First-principles data

Crystal; Space group; Theory; Remark; Formation energy per atom [eV atom⁻¹]
monoclinic Hf2ZrS2TeSe3; Cm, #8; rMS-RPBEl; doubtful: it includes the strain energy of another functional's geometry; -1.29
monoclinic ordered Rb0.25K0.5Na0.25Cl; P2/m, #10; PBEsol; -; -1.93